{"formula": "Cl on O's site in amorphous In-Ga-Zn oxide (In:Ga:Zn = 4:1:1)", "xc": "HSE06", "remark": "a learned potential made the glass; not checked against measurements; the sites that gave a value needn't be typical", "standard deviation over sites of the reaction energy for filling the O vacancy from ½Cl2 (charge +2 when empty, +1 when filled, Fermi level at the CBM) [eV]": 0.59}
{"formula": "chlorine loss from adsorbed SiCl2 (SiCl2* → SiCl* + Cl*) on the Mo/Si-terminated (110) slab of tetragonal MoSi2", "xc": "harmonic transition-state theory on r²SCAN+rVV10//rev-vdW-DF2", "remark": "the same calculation in rev-vdW-DF2 missed its lab check on barriers", "decadic logarithm of the forward rate coefficient in s⁻¹ at 200 °C": 11.0, "decadic logarithm of the forward rate coefficient in s⁻¹ at 300 °C": 11.3, "decadic logarithm of the forward rate coefficient in s⁻¹ at 400 °C": 11.5, "log10 kb (s⁻¹ per site, unit coverages) at 300 °C": 8.3, "log10 of the reactive sticking probability at 300 °C": 0.0}
{"formula": "single bismuth adatom at the B-type step edge, with its triangular microfacet, on titanium (0001)", "xc": "PBEsol", "distance to the closest Ti atom at the foot of the step [angstrom]": 2.88, "absolute Hirshfeld spin moment at the foot of the step [μB]": 0.00}
{"formula": "monoclinic ZrO2", "sg": "#14", "case": "F_O-F_i pair, charge +1, spin 1/2, on the O site with 3 Zr at a mean 2.09 Å, about C1 symmetry, nucleus: Zr with 7 O at 2.05 to 2.27 Å, 3.53 Å from the atom with the most spin", "xc": "r²SCAN on HSE06 geometries", "remark": "the isotropic part is numerically unsure by about 3 MHz; the isotropic part lacks core polarization; in a test radical the isotropic part was over 25% off the all-electron value", "isotropic component of the ⁹¹Zr hyperfine tensor [MHz]": 1.82}
{"formula": "cubic ordered In0.25Al0.75P", "sg": "#215", "case": "K_In center, alloy with ordered site occupancies, growth conditions best suited to forming the defect, μ_K − μ_K(elemental) = -0.84 eV, μ_In − μ_In(elemental) = -0.37 eV", "xc": "r²SCAN with HSE06 band edges", "remark": "not checked against measurements", "formation energy in the +3 charge state with the Fermi level at the valence band maximum [eV]": 3.45, "formation energy in the +2 charge state with the Fermi level at the valence band maximum [eV]": 3.60, "formation energy in the +1 charge state with the Fermi level at the valence band maximum [eV]": 3.62, "formation energy in the 0 charge state with the Fermi level at the valence band maximum [eV]": 4.29, "formation energy in the -2 charge state with the Fermi level at the valence band maximum [eV]": 6.85}
{"formula": "ferroelectric orthorhombic HfO2", "case": "Sc_Hf-Si_Hf pair, spin-1/2 center with charge -2 and roughly C1 symmetry", "xc": "DD-PBE0 on HSE06 geometries", "remark": "the electron may be partly the host's own", "total spin-up minus spin-down population of the Hf atoms [electrons]": 0.04, "total spin-up minus spin-down population of the O atoms [electrons]": 0.35, "total spin-up minus spin-down population of the Sc atoms [electrons]": 0.01, "total spin-up minus spin-down population of the Si atoms [electrons]": 0.60}
{"formula": "clean Co(0001)", "case": "reaction AlCl3 → AlCl2* + Cl* (dissociative adsorption), 0.84 nm² supercell", "xc": "r²SCAN+rVV10", "remark": "other bonds change too", "ΔZPE of reaction (separated reactants → product) [eV]": 0.00}
{"formula": "cubic cobalt silicide CoSi2", "sg": "#225", "case": "freestanding 1.24-nm-thick (100)-oriented thin film, ordered array of 7.1 oxygen adatoms per nm² on the upper face of 9 atomic layers ending in silicon on both sides", "xc": "r²SCAN", "remark": "not checked against measurements; magnetic here, unlike the bulk, perhaps spuriously", "oxygen adsorption energy ΔE_ads per adatom (referenced to ½ O2, negative if favorable, without zero-point correction) [eV]": -3.38}
{"formula": "OH⁻/N(CH3)4⁺-driven aqueous cleavage of the Si-N bond in the SiO_xN_y model cluster Si(OSiH3)3-NHSiH3", "case": "associative mechanism, 3 additional explicit waters, preformed etchant complex at 1 mol/L", "xc": "ωB97M-V/SMD//B3LYP-D4", "remark": "this method missed its lab check", "relative electronic energy of the pre-reactive complex (separated reactants set to zero) [kJ/mol]": -42.8, "Eel(TS1, Si-O formation) − Eel(separated reactants) [kJ/mol]": -49.8, "electronic energy ΔE of the addition intermediate referenced to the free reactants [kJ/mol]": -109.4, "E_elec of transition state TS2 (Si–N cleavage with 2-fold H transfer) relative to the sum of the isolated reactant energies [kJ/mol]": -45.8, "Eel(product complex) − Eel(separated reactants) [kJ/mol]": -118.2}
{"formula": "the reaction Ru(Me-amd)2(CO)2* → Ru(Me-amd)2(CO)* + CO* on Al-terminated RuAl(100) precovered with 14.9 Al per nm²", "case": "1.61 nm² cell, Me-amd: N,N'-dimethylacetamidinate", "xc": "RPBE//rev-vdW-DF2", "remark": "the saddle has no imaginary mode on a rigid slab; the surface itself rearranges; the layer is metastable; an earlier saddle may be higher; it binds differently on the clean surface", "ΔΔE_TS (covered − clean, each vs. gas phase) [eV]": 1.15}
{"formula": "the third transition state in the aqueous cleavage of the Si-O bond of Si(OH)3-OB(OH)3⁻ (a cluster model of borosilicate glass) by HF with H3PO4", "case": "3 further explicit waters, etchant at 1 mol/L, its parts already together, associative path; at this point: Si-O breaks", "xc": "ωB97M-V/SMD//B3LYP-D4", "Wiberg index of the scissile Si–O bond to the leaving group": 0.20, "IAO charge on the central Si atom [e]": 1.96, "partial charge on the leaving oxygen from intrinsic atomic orbital analysis [e]": -0.75}
{"formula": "OH/H-terminated Ge(100)-(2×1) (one of each per dimer, all OH on the same side of the dimer row)", "case": "Si atom (in SiH4, which has no bond to the surface; bonded to 4 H) of reacted Si2H6 (split into H3OSi (with OH from the slab, on Ge) and H4Si (with no bond to the surface)), surface coverage 0.78 nm⁻²", "xc": "r²SCAN on r²SCAN+rVV10 geometries", "remark": "other products may be lower", "ground-state Bader charge of Si [e]": 2.59, "Si Bader charge (core-hole state, incl. hole charge) [e]": 1.68, "core-hole-induced increase in the adsorbate's Bader electron count (overestimates CT)": 0.20}
{"formula": "anatase (TiO2)", "case": "N_O-N_O pair, charge +1, spin 1/2, about Cs symmetry, nucleus: Ti with 5 O at 1.93 to 2.01 Å and 1 N at 2.05 Å, 2.05 Å from the atom with the most spin", "xc": "r²SCAN on HSE06 geometries", "remark": "hardly checked against measurements for such a metal; this charge is never the stable one; the orbital term is left out, and may be large; in a test radical the isotropic part was over 25% off the all-electron value", "axial component of the ⁴⁷Ti hyperfine tensor, (A∥ − a_iso)/2 [MHz]": 2.59}
{"formula": "gaseous GaMe2(hmds)", "case": "name: (bis(trimethylsilyl)amido)dimethylgallium", "xc": "binary-encounter-Bethe (BEB) theory on G0W0 levels//ωB97X-D3(BJ)", "remark": "not checked against measurements", "σ_ion (total, electron impact, 10 eV) [Å²]": 0.217, "σ_ion (total, electron impact, 12 eV) [Å²]": 1.47, "σ_ion (total, electron impact, 15 eV) [Å²]": 5.40, "σ_ion (total, electron impact, 20 eV) [Å²]": 14.6, "σ_ion (total, electron impact, 30 eV) [Å²]": 27.1, "σ_ion (total, electron impact, 50 eV) [Å²]": 36.6}
{"formula": "3C-SiC", "sg": "#216", "case": "P_Si-V_C pair, 3C polytype, charge 0, spin 1/2, about Cs symmetry, nucleus: Si with 4 C at 1.88 to 1.89 Å, 3.05 Å from the atom with the most spin, mean of 2 alike", "xc": "PBEsol on HSE06 geometries", "remark": "another electronic state than HSE06's; the isotropic part lacks core polarization", "²⁹Si a_iso [MHz]": -3.56, "²⁹Si dipolar hyperfine coupling T (A∥ = a_iso + 2T) [MHz]": -0.41}
{"formula": "gaseous P(OEt)", "case": "name: ethoxophosphorus", "xc": "G0W0@ωB97X-D3(BJ)//ωB97X-D3(BJ)", "remark": "not checked against measurements", "vertical ionization energy from occupied level 13 (counted from the HOMO, degenerate levels as one) [eV]": 18.6, "vertical ionization energy from occupied level 14 (counted from the HOMO, degenerate levels as one) [eV]": 19.3, "vertical ionization energy from occupied level 15 (counted from the HOMO, degenerate levels as one) [eV]": 21.2, "vertical ionization energy from occupied level 16 (counted from the HOMO, degenerate levels as one) [eV]": 24.9, "vertical ionization energy from occupied level 17 (counted from the HOMO, degenerate levels as one) [eV]": 32.0}
{"formula": "HI on the (321) surface of molybdenum precovered with 6.3 iodine atoms per nm²", "case": "supercell area of 1.11 nm²", "xc": "rev-vdW-DF2", "remark": "an adsorbed state may be short-lived", "shortest interfacial I–Mo bond, adsorbate I to surface Mo [angstrom]": 2.86, "I-H bond length of the adsorbed species [angstrom]": 1.70}
{"formula": "amorphous SiO2 with 2.1 OSiMe3 and 2.1 OH per nm²", "case": "etch step (*O)3Si(OH) + HF(g) + H2O(g) → (*O)2SiF(OH) + *OH + H2O(g) (HF breaking the Si-O back bond, with H2O as the proton's relay), at the Si that starts bonded to O at 1.60, O at 1.61, O at 1.62 and O at 1.65 Å, whose 1.61 Å bond breaks, 1.45 nm² cell", "xc": "rev-vdW-DF2//r²SCAN+rVV10", "remark": "r2SCAN+rVV10 missed its lab check on barriers; a higher saddle may lie on the way; a lower path may exist; one patch of a glass that a learned potential made; one site of one small amorphous model; the product is barely a minimum", "ΔE‡_rev (adsorbed products → TS) [eV]": 0.02}
{"formula": "a vacancy of Sn beside an adatom of H in free-standing monolayer 1T-SnS2", "xc": "r²SCAN+rVV10 + spin-orbit coupling", "remark": "such values missed their lab check", "(1−/2−) double acceptor level above the valence band [eV]": 2.65, "(1−/2−) double acceptor level below the conduction band [eV]": -0.69, "Fermi-level position of the -1/-2 charge-state transition, with the vacuum level as zero [eV]": -4.46}
{"formula": "hexagonal zirconium boride ZrB2", "sg": "#191", "case": "vacancy-mediated silver diffusion, on the Zr sublattice, in a pair with one Zr vacancy", "xc": "RPBE on r²SCAN geometries", "remark": "the same calculation in r2SCAN missed its lab check; may not be converged with the cell's size", "activation energy of diffusion at a fixed vacancy concentration [eV]": 4.52}
{"formula": "polar o-Hf0.5Zr0.5O2 with 12.5% of the cations replaced by La and 3.12% of the O sites left vacant as compensation", "case": "epitaxial constraint: polar phase (001), biaxial strain +2%, orientation of lowest energy for this phase, 1 SQS, Hf14Zr14La4O62", "xc": "PBEsol", "remark": "not checked against measurements; the polar phase is strongly distorted; the best-oriented polar phase is strongly distorted", "energy difference from the polar Pca2_1 film, E − E_film(Pca2_1) [meV per formula unit]": -11.2}
{"formula": "diamond cubic Si", "sg": "Fd-3m", "case": "Bi on Si's site, charge 0, spin 1/2, about Td symmetry, nucleus: Si with 4 Si at 2.35 to 2.36 Å, 5.78 Å from the atom with the most spin, mean of 12 alike", "xc": "PBEsol on HSE06 geometries", "remark": "the cell is far too small for this state; the isotropic part lacks core polarization", "²⁹Si a_iso [MHz]": -20.3, "²⁹Si dipolar hyperfine coupling T (A∥ = a_iso + 2T) [MHz]": -0.12}
{"formula": "decomposition of surface-bound Rh(cyclo-CCHCHCHCH)(C2H4)2 to adsorbed Rh(C2H4)2 and adsorbed cyclo-CCHCHCHCH on rhodium (111)", "xc": "harmonic transition-state theory on optB88-vdW//rev-vdW-DF2", "remark": "the same calculation in rev-vdW-DF2 missed its lab check on barriers; an adsorbate's ring lies on the surface, and has nearly left its metal; the saddle has no imaginary mode on a rigid slab", "decadic logarithm of the forward rate coefficient in s⁻¹ at 200 °C": 7.9, "decadic logarithm of the forward rate coefficient in s⁻¹ at 300 °C": 8.8, "decadic logarithm of the forward rate coefficient in s⁻¹ at 400 °C": 9.4}
{"formula": "rock-salt PbSe", "sg": "#225", "case": "In_Pb center", "xc": "DD-RSH-CAM", "remark": "spin-orbit coupling matters here, and is left out; a charge may not be stable; this method missed its lab check", "(1+/1−) transition level above the valence band [eV]": 0.46, "(1+/1−) transition level below the conduction band [eV]": 0.08}